Computed values

| compound | case | theory | remark | effect of solute on work of separation, per solute atom, Rice-Wang (positive = cohesion-enhancing, negative = embrittling), ground-state solute site on either fracture surface [eV] | change in the Griffith work of interfacial separation due to the solute (most stable site on either fracture surface) [J/m²] |
|---|---|---|---|---|---|
| Si impurity at the (11-21) symmetric tilt boundary with [1-100] tilt axis in hexagonal close-packed Ru | solute coverage of one atom per 0.84 nm² | r2SCAN | only its sign was checked against measurements; the host has moments that may be an artifact | -1.19 | -0.23 |